* InGaAs2 (Pmn21), (100) surface, 4.1 Å film: DFT (r2SCAN) electron affinity χ 3.57 eV
* HfNbSiGeO$_8$ (#119): LAK D(E) averaged from about 0.4 eV below to about 0.4 eV above E$_F$ 0.231 states/eV per atom
* NaFeAs, film with its surfaces parallel to the (100) planes, thickness t ≈ 14 Å (ordered-cell indices), Pb substitution at the outermost As sites: r2SCAN+rVV10 (remark: doubtful: the cells may be in different spin or electronic states, so their differences needn't come from the stated change) D(E) averaged from about 0.2 eV below to about 0.2 eV above E$_F$ 0.415 states/eV per atom, spin polarization around the Fermi energy -3.55 %, maximum site-projected spin moment 2.968 μB
* HfCoNiSi$_2$ (#119), (100) face, thickness t = 3.7 Å: DFT (PBE) calculated band gap 0.00 eV
* Fe$_3$Co$_2$Ni (#123), palladium substitutional on nickel, 1 in every 4 substituted: DFT (PBE) D(E) averaged from about 0.4 eV below to about 0.4 eV above E$_F$ 0.895 states/eV per atom, spin polarization around the Fermi energy -61.45 %, net spin magnetic moment per cell 47.9 μB, maximum site-projected spin moment 2.750 μB
* Co$_2$GeSi (#12), (100) face, thickness t = 17.3 Å: DFT (r2SCAN) WF 4.50 eV
* GaAl$_2$P$_3$, film with its surfaces parallel to the (010) planes, ~12 Å slab cut parallel to {110} of the cubic parent structure, with N occupying the outermost P sites: RPBE+D3 ionization energy 4.76 eV
* HfTiO$_4$ (#88): DFT (PBEsol) calculated band gap 3.20 eV [observed: HfTiO4 (orthorhombic, Pbcn): optical gap = 3.42 eV (nanostructure, nanocrystalline sputtered film, allowed indirect transition, optical transmission)]
* Ti$_3$CN$_2$ (#12), (100) face, thickness t = 4.5 Å: SevenNet-l3i5 (machine-learned potential) surface formation energy 3.19 J m⁻²
* Na$_7$Al$_3$O$_8$ (#2), neutral vacant sodium site (site 4 of 7), cell size N$_{atoms}$ = 36: DFT (r2SCAN) average outward displacement of the defect's nearest neighbors 0.200 angstrom, largest host-atom relaxation distance 0.307 angstrom
* CaPd$_5$ (#191), strontium substitutional on calcium, 1-in-6 doping, with +1.6% equibiaxial strain parallel to (0001): DFT (PBE) D(E) averaged from about 0.4 eV below to about 0.4 eV above E$_F$ 0.837 states/eV per atom
* InGaBi$_2$ (#137), (001) face, thickness t = 19.7 Å: PW91 (remark: doubtful) D(E) averaged from about 0.2 eV below to about 0.2 eV above E$_F$ 0.332 states/eV per atom
* GaAlSb$_2$ (#156), (11$\bar{2}$0) face, thickness t = 11.0 Å: BLYP+D3 electron affinity χ 3.54 eV
* CoNiSi$_4$ (#123), (101) face, thickness t = 12.3 Å: DFT (PBE) D(E) averaged from about 0.2 eV below to about 0.2 eV above E$_F$ 0.258 states/eV per atom
* SrCaTi$_2$O$_6$ (#121): HSEsol calculated largest E$_g$ near the Fermi energy 3.578 eV, calculated energy gap between occupied and unoccupied states 3.578 eV
* TlVO$_3$ (#57), (010) face, thickness t = 11.0 Å: DFT (PBEsol) surface formation energy 0.22 J m⁻²